Computed values

[HSE06] Al₄Ir₃Ru₃Ti₂ (space group Imm2, orthorhombic), neutral antisite Al on the Ru sublattice (AlRu) (site 2 of 3), 24-site supercell: density of states within about 0.4 eV of the Fermi energy = 0.150 states/eV per atom
[rMS-RPBEl] NiAl₂O₄ (nickel aluminate) (space group I4₁/amd, tetragonal), Hf substituting for Ni (HfNi), 1 of 4 replaced: density of states within about 0.4 eV of the Fermi energy = 0.180 states/eV per atom, spin polarization around the Fermi energy = -99.96 %, total spin moment per cell = 4 μB, largest local spin magnetic moment μ_spin = 1.318 μB
[r²SCAN+SOC] Hf₄SbAs₂P (space group P-6m2, hexagonal), In substituting for Sb (InSb), 1 of 4 replaced: density of states within about 0.4 eV of the Fermi energy = 0.352 states/eV per atom
[r²SCAN+rVV10] AgCa₂ (space group P-62m, hexagonal): density of states within about 0.4 eV of the Fermi energy = 0.658 states/eV per atom